DFT results

According to r²SCAN with half a core hole, an O atom (neighbours Ga at 1.91 Å (which has 4 O), Zn at 1.92 Å (4 O), Ga at 1.94 Å (4 O), Zn at 2.43 Å (4 O); 2.71 Å from the defect) at an O vacancy (charge +2; the missing O was bonded to 2 In and 2 Zn; nearest metals In at 2.0 Å, Zn at 2.2 Å, Zn at 2.3 Å, Ga at 3.4 Å and Ga at 3.8 Å) in amorphous InGaZnO4 of low density (5.24 g/cm³) (1 eV broadening, energy scale calibrated to ZnO's measured peak) (remark: not checked against measurements; a learned potential made the glass; includes a lasting rearrangement of the glass) has an O K-edge absorption cross section at the 1st of 4 peaks of 1.66 Mb, a cross section at the 2nd of 4 maxima in the O K-edge NEXAFS of 0.69 Mb, an oxygen K-edge X-ray absorption cross section at peak 3 of 4 of 0.69 Mb and an oxygen K-edge X-ray absorption cross section at peak 4 of 4 of 0.61 Mb.